Relaxed structures from a DFT study of Sn on In's site in InAlP2 (P-4m2)

They can include metastable forms and reference structures, such as a clean host or a free molecule. Learned potentials proposed many of the starting structures, and made any amorphous part.

A periodic cell (Al12In11P24Sn, charge -1), relaxed in HSE06:
48
Lattice="-4.0164 -8.0328 -5.6938 4.0164 -8.0328 5.6938 -8.0328 4.0164 5.6938" pbc="T T T"
Al -2.048 -10.034 -2.872
Al -2.052 -6.006 -2.87
Al -6.106 -5.984 -2.818
P -1.997 -12.05 -1.561
P -6.045 -8.029 -1.557
P -2.008 -8.015 -1.57
P -6.042 -3.995 -1.516
P -2.007 -4.008 -1.546
In -4.001 -12.048 -0.004
In -4.012 -8.013 -0.028
In -0.013 -8.024 0.017
In -0.018 -4.058 0.008
In -8.101 -4.006 -0.021
In -4.011 -4.011 0.002
Sn -11.278 -4.006 0.516
P -3.983 -10.017 1.52
P -8.051 -6.022 1.535
P -8.068 -2.001 1.533
P -4.059 -1.997 1.542
P -0.106 -13.916 1.615
P 0.039 -10.016 1.581
P -4.01 -6.024 1.553
P 0.039 -6.042 1.593
P -0.108 -2.122 1.612
Al -6.019 -10.031 2.766
Al -1.984 -10.038 2.848
Al -6.037 -6.033 2.836
Al -6.062 -2.001 2.835
Al 2.047 -9.968 2.939
Al 2.054 -6.106 2.942
Al -1.992 -6.035 2.855
Al -2.097 -2.042 2.879
P -5.984 -12.065 3.932
P -6.019 -8.049 4.125
P -6.047 -4.017 4.133
P -6.047 0.006 4.136
P -1.943 -8.039 4.156
P -2.033 -4.037 4.177
P 2.313 -8.041 4.322
In 0.16 -8.047 5.634
In -8.036 -7.981 5.687
In -3.988 -8.045 5.662
In -4.045 -4.033 5.704
In -4.035 0.005 5.685
P -4.057 -6.053 7.218
P -0.012 -6.051 7.199
P -4.039 -2.004 7.22
Al -2.03 -6.058 8.455

A periodic cell (Al12In11P24Sn, atomic moments summing to 0.4 μB), relaxed in HSE06:
48
Lattice="-4.0164 -8.0328 -5.6938 4.0164 -8.0328 5.6938 -8.0328 4.0164 5.6938" pbc="T T T"
Al -6.02 -6.02 -2.816
Al -1.993 -6.024 -2.826
P -1.991 -12.064 -1.55
P -1.981 -4.009 -1.551
P -6.002 -8.033 -1.53
P -1.98 -8.034 -1.542
P -6.014 -4.012 -1.53
In -3.999 -12.04 0.007
In -8.017 -8.031 0.007
In -3.985 -8.024 0.008
In 0.017 -8.034 0.024
Sn -12.031 -4.013 0.019
In -8.019 -4.003 0.022
In -3.99 -4.017 -0.002
P 0.003 -14.006 1.593
P -3.994 -10.032 1.553
P 0.011 -10.042 1.563
P -8.02 -6.02 1.556
P -4.014 -6.017 1.55
P 0.006 -6.02 1.558
P -8.023 -1.997 1.566
P -3.998 -2.019 1.559
P 0.013 -2.047 1.588
Al -6.006 -10.037 2.84
Al -2.005 -6.025 2.85
Al -1.992 -10.041 2.861
Al -10.018 -6.028 2.87
Al -6.013 -6.025 2.861
Al -6.009 -2.006 2.855
Al -2 -2.012 2.874
P -5.983 -12.055 4.119
P 1.989 -8.031 4.116
P -6.022 -4.013 4.15
P -6.015 -8.04 4.151
P -1.988 -8.03 4.151
P -1.996 -4.024 4.154
P -6.012 0.002 4.153
In -8.021 -8.022 5.695
In -3.999 -8.033 5.693
In 0.012 -8.044 5.71
In -4.011 -4.029 5.694
In -8.018 -0.003 5.695
P -3.997 -6.031 7.247
P 0.024 -6.024 7.241
P -3.995 -2.015 7.236
Al -6.004 -6.028 8.536
Al -1.989 -6.037 8.532
Al -6.006 -2.008 8.524

A periodic cell (Al12In11P24Sn, charge -1, atomic moments summing to 0.7 μB), relaxed in HSE06:
48
Lattice="-4.0164 -8.0328 -5.6938 4.0164 -8.0328 5.6938 -8.0328 4.0164 5.6938" pbc="T T T"
Al -2.006 -10.051 -2.837
Al -6.057 -6.006 -2.821
Al -2.009 -6.006 -2.824
P -2.009 -12.062 -1.551
P -6.025 -8.033 -1.556
P -2.001 -8.031 -1.559
P -6.04 -4.002 -1.535
P -2.007 -4.005 -1.533
In -8.029 -8.033 -0.002
In -4.008 -8.026 -0.014
In -8.035 -4.01 0.016
In -4.021 -4.014 0.001
P -4.01 -10.035 1.527
P 0.001 -10.039 1.542
P -8.04 -6.028 1.548
P -4.023 -6.026 1.546
P 0.004 -6.028 1.544
P -4.028 -2.009 1.548
P -0.023 -13.981 1.619
P -8.05 -1.995 1.553
P -0.012 -2.041 1.571
Al -6.01 -10.039 2.824
Al -2.01 -10.044 2.838
Al -6.03 -6.033 2.847
Al -2.01 -6.027 2.837
Al -6.035 -2.008 2.844
Al -2.026 -2.017 2.851
P -5.953 -12.068 4.067
P -6.024 -8.044 4.14
P -2.008 -8.037 4.13
P 1.997 -8.048 4.11
P -6.025 -4.02 4.134
P -2.019 -4.024 4.137
P -6.022 -0.004 4.142
Sn -7.992 -12.014 5.698
In -8.036 -8.026 5.688
In -4.009 -8.035 5.685
In 0.007 -8.043 5.678
In -8.027 -4.017 5.691
In -4.019 -4.025 5.693
In -0.007 -4.018 5.684
In -8.029 -0.005 5.69
P -4.013 -6.032 7.237
P 0.005 -6.035 7.216
P -4.013 -2.013 7.234
Al -1.989 -6.051 8.511
Al -6.021 -6.038 8.527
Al -6.019 -2.014 8.53

A periodic cell (Al12In11P24Sn, charge +1), relaxed in DD-RSH-CAM with forces of up to 0.11 eV/Å left:
48
Lattice="-4.0164 -8.0328 -5.6938 4.0164 -8.0328 5.6938 -8.0328 4.0164 5.6938" pbc="T T T"
Sn -4.01 -8.031 -5.687
Al -6.033 -6.042 -2.829
P -6.019 -4.025 -1.563
P -2.017 -4.034 -1.55
P -2.009 -12.031 -1.546
P -6.016 -8.036 -1.542
P -2.002 -8.034 -1.534
In -4.021 -12.041 0.006
In -8.03 -8.033 0.005
In -4.018 -8.033 0.015
In -8.014 -4.017 0.014
In -4.026 -4.023 0.009
In -0.003 -4.032 -0.003
P 0.02 -14.068 1.549
P 0.023 -1.994 1.547
P -4 -10.045 1.575
P 0.026 -10.04 1.577
P -7.999 -6.025 1.556
P -3.991 -6.025 1.565
P 0.032 -6.025 1.577
P -8.001 -2.006 1.554
P -3.999 -2.011 1.556
Al -6.012 -10.009 2.854
Al -1.988 -10.039 2.861
Al -9.984 -6.005 2.861
Al -5.993 -6.017 2.86
Al -1.985 -6.019 2.857
Al -9.987 -2.029 2.861
Al -6 -2.015 2.859
Al -2.013 -1.996 2.862
P -1.99 -8.029 4.141
P -1.994 -4.007 4.136
P -6.028 -12.049 4.16
P -6.01 -8.022 4.155
P 2.026 -8.031 4.165
P -6.012 -4.015 4.15
P -6.02 -0.009 4.152
In -8.027 -8.016 5.691
In -4.003 -8.031 5.698
In -0.014 -8.032 5.714
In -8.022 -4.016 5.702
In -4.008 -4.013 5.698
P -3.995 -6.021 7.252
P 0.007 -6.013 7.259
P -3.99 -2.007 7.254
Al -5.988 -6.053 8.545
Al -2.004 -6.053 8.547
Al -5.982 -1.977 8.546

A periodic cell (Al12In11P24Sn, atomic moments summing to 0.3 μB), relaxed in DD-RSH-CAM with forces of up to 0.17 eV/Å left:
48
Lattice="-4.0164 -8.0328 -5.6938 4.0164 -8.0328 5.6938 -8.0328 4.0164 5.6938" pbc="T T T"
Sn -4.009 -8.03 -5.685
Al -6.011 -6.028 -2.824
P -2 -12.05 -1.552
P -6.012 -4.016 -1.552
P -2 -4.016 -1.553
P -6.011 -8.033 -1.541
P -2 -8.035 -1.543
In -4.011 -12.044 0.007
In -8.028 -8.031 0.006
In -4.01 -8.03 0.01
In 0.006 -8.032 0.014
In -8.018 -4.01 0.013
In -4.01 -4.019 0.005
P 0.019 -14.032 1.576
P -3.993 -10.04 1.569
P 0.024 -10.04 1.571
P -8.013 -6.021 1.561
P -3.996 -6.022 1.563
P 0.022 -6.022 1.57
P -8.012 -2.006 1.568
P -3.993 -2.013 1.564
P 0.018 -2.025 1.571
Al -6.009 -10.027 2.848
Al -1.982 -10.039 2.857
Al -10.008 -6.018 2.868
Al -6.001 -6.021 2.858
Al -1.987 -6.023 2.857
Al -10.009 -2.017 2.87
Al -6.001 -2.01 2.858
Al -1.998 -2.006 2.869
P -6.004 -12.05 4.137
P -6.013 -8.031 4.148
P -2.001 -8.031 4.144
P 1.995 -8.032 4.134
P -6.021 -4.015 4.147
P -1.997 -4.017 4.147
P -6.015 -0.001 4.149
In -8.025 -8.024 5.692
In -4.011 -8.033 5.699
In -0.013 -8.04 5.708
In -4.017 -4.019 5.696
In -8.03 -0.005 5.692
P -3.992 -6.023 7.255
P 0.024 -6.023 7.258
P -3.994 -2.009 7.25
Al -5.991 -6.035 8.545
Al -1.992 -6.038 8.542
Al -5.994 -1.997 8.543

A periodic cell (Al12In11P24Sn, charge -1), relaxed in DD-RSH-CAM:
48
Lattice="-4.0164 -8.0328 -5.6938 4.0164 -8.0328 5.6938 -8.0328 4.0164 5.6938" pbc="T T T"
Al -2.058 -10.02 -2.869
Al -2.062 -6.015 -2.864
Al -6.112 -5.993 -2.824
P -2.005 -12.043 -1.567
P -6.04 -8.028 -1.554
P -2.014 -8.015 -1.561
P -2.008 -4.008 -1.554
P -6.034 -3.999 -1.529
In -4.008 -12.051 -0.002
In -0.015 -12.025 0.004
In -8.039 -8.026 0.003
In -4.015 -8.023 -0.003
In -0.002 -8.024 0.011
In -8.067 -4.004 -0.004
In -4.011 -4.017 0.003
In -0.01 -4.031 0.002
Sn -11.303 -4.007 0.415
P -3.987 -10.027 1.537
P -4.063 -2.001 1.547
P -0.109 -13.951 1.614
P 0.035 -10.022 1.584
P -8.052 -6.019 1.555
P -4.016 -6.024 1.571
P 0.033 -6.03 1.592
P -0.109 -2.091 1.603
P -8.071 -2.001 1.557
Al -6.021 -10.023 2.773
Al -6.061 -1.993 2.845
Al -1.985 -10.034 2.852
Al 2.043 -9.971 2.934
Al 2.041 -6.097 2.943
Al -6.041 -6.032 2.851
Al -1.993 -6.038 2.858
Al -2.099 -2.033 2.875
P -5.938 -12.07 3.9
P -6.028 -8.049 4.135
P -6.036 -4.012 4.132
P -6.035 0.013 4.138
P -1.962 -8.04 4.16
P -2.027 -4.032 4.162
P 2.322 -8.042 4.305
In 0.161 -8.076 5.605
In -4.008 -8.04 5.689
In -4.026 -4.018 5.702
P -0.009 -6.07 7.186
P -4.055 -6.038 7.229
P -4.042 -2 7.239
Al -2.02 -6.066 8.443

A periodic cell (Al12In11P24Sn, atomic moments summing to 0.4 μB), relaxed in DD-RSH-CAM:
48
Lattice="-4.0164 -8.0328 -5.6938 4.0164 -8.0328 5.6938 -8.0328 4.0164 5.6938" pbc="T T T"
Al -6.012 -6.027 -2.824
P -1.999 -12.05 -1.554
P -6.014 -4.015 -1.552
P -1.997 -4.017 -1.554
P -6.01 -8.034 -1.544
P -1.999 -8.036 -1.547
In -4.008 -12.043 0.008
In -8.025 -8.032 0.008
In -4.005 -8.03 0.011
In 0.008 -8.033 0.014
Sn -12.038 -4.014 0.005
In -8.022 -4.011 0.012
In -4.007 -4.018 0.004
P 0.017 -14.034 1.58
P -3.992 -10.04 1.569
P 0.02 -10.04 1.571
P -8.014 -6.021 1.561
P -3.995 -6.021 1.562
P 0.018 -6.024 1.569
P -8.012 -2.006 1.567
P -3.996 -2.01 1.56
P 0.014 -2.026 1.573
Al -6.008 -10.025 2.845
Al -1.983 -10.038 2.858
Al -10.011 -6.019 2.864
Al -6.001 -6.022 2.855
Al -1.989 -6.026 2.857
Al -10.009 -2.016 2.867
Al -6.002 -2.013 2.857
Al -2.001 -2.007 2.867
P -6.001 -12.05 4.126
P -6.016 -8.03 4.148
P -1.994 -8.032 4.148
P 2 -8.033 4.12
P -6.017 -4.018 4.148
P -1.994 -4.018 4.143
P -6.014 -0.005 4.149
In -8.027 -8.024 5.696
In -4.01 -8.033 5.7
In 0.004 -8.033 5.708
In -4.009 -4.019 5.697
In -8.027 -0.007 5.695
P -3.993 -6.023 7.255
P 0.023 -6.02 7.26
P -3.996 -2.01 7.251
Al -5.994 -6.037 8.54
Al -1.993 -6.042 8.541
Al -5.998 -1.996 8.538

A periodic cell (Al12In11P24Sn, charge -1, atomic moments summing to 0.7 μB), relaxed in DD-RSH-CAM:
48
Lattice="-4.0164 -8.0328 -5.6938 4.0164 -8.0328 5.6938 -8.0328 4.0164 5.6938" pbc="T T T"
Al -6.044 -6.007 -2.824
Al -2.004 -6.01 -2.828
P -2.008 -12.059 -1.556
P -6.027 -8.032 -1.561
P -2.004 -8.029 -1.559
P -6.035 -4.002 -1.547
P -2.009 -4.006 -1.545
In -4.015 -8.031 -0.005
In -8.034 -4.014 0.006
In -4.023 -4.017 0.001
P -4.006 -10.038 1.541
P 0.004 -10.039 1.545
P 0.006 -6.027 1.549
P -0.016 -13.994 1.612
P -8.036 -6.028 1.551
P -4.017 -6.026 1.553
P -8.047 -2.001 1.553
P -4.023 -2.008 1.552
P -0.006 -2.043 1.577
Al -6.01 -10.043 2.829
Al -2.003 -10.039 2.84
Al -6.027 -6.028 2.845
Al -2.006 -6.024 2.841
Al -6.033 -2.01 2.84
Al -10.031 -6.029 2.858
Al -2.023 -2.015 2.852
P -5.973 -12.068 4.078
P -6.025 -8.042 4.128
P -2.013 -8.033 4.128
P 1.983 -8.048 4.095
P -6.024 -4.017 4.129
P -2.017 -4.021 4.136
P -6.025 -0.004 4.13
Sn -8.021 -12.031 5.696
In -8.032 -8.03 5.687
In -4.019 -8.034 5.688
In 0 -8.036 5.685
In -8.027 -4.016 5.692
In -4.02 -4.021 5.695
In -0.005 -4.018 5.691
In -8.034 -0.004 5.687
In -4.019 0 5.69
P -4.009 -6.031 7.242
P 0.01 -6.032 7.23
P -4.009 -2.009 7.241
Al -6.019 -6.039 8.523
Al -1.987 -6.045 8.515
Al -6.017 -2.009 8.528

A periodic cell (Al12In11P24Sn, charge -1), relaxed in r2SCAN:
48
Lattice="-4.0164 -8.0328 -5.6938 4.0164 -8.0328 5.6938 -8.0328 4.0164 5.6938" pbc="T T T"
Al -2.051 -10.032 -2.87
Al -2.054 -6.004 -2.866
Al -6.099 -5.986 -2.814
P -1.997 -12.048 -1.564
P -6.05 -8.033 -1.558
P -2.004 -8.015 -1.576
P -6.045 -3.997 -1.511
P -2.006 -4.007 -1.547
In -4 -12.054 -0.002
In -0.008 -11.982 0.001
In -4.009 -8.009 -0.032
In -0.013 -8.023 0.019
In -0.018 -4.07 0.013
In -8.112 -4.003 -0.018
In -4.009 -4.021 0.007
Sn -11.328 -4.008 0.465
P -3.978 -10.013 1.516
P -8.05 -6.014 1.547
P -8.072 -1.998 1.541
P -4.06 -2.003 1.547
P -0.103 -13.902 1.618
P 0.041 -10.004 1.597
P -4.016 -6.031 1.565
P 0.037 -6.05 1.608
P -0.107 -2.135 1.614
Al -6.011 -10.027 2.762
Al -6.039 -6.031 2.848
Al -6.065 -2 2.836
Al -1.986 -10.042 2.85
Al 2.058 -9.975 2.931
Al 2.058 -6.096 2.934
Al -1.996 -6.033 2.858
Al -2.096 -2.043 2.877
P -5.973 -12.069 3.901
P -6.02 -8.052 4.127
P -1.934 -8.041 4.147
P -6.052 -4.013 4.133
P -6.049 0.004 4.133
P -2.035 -4.036 4.178
P 2.309 -8.04 4.309
In 0.16 -8.052 5.641
In -3.983 -8.048 5.659
In -4.047 -4.032 5.707
In -4.038 0.015 5.69
P -4.047 -6.059 7.219
P -0.001 -6.054 7.205
P -4.031 -1.998 7.223
Al -2.021 -6.066 8.447
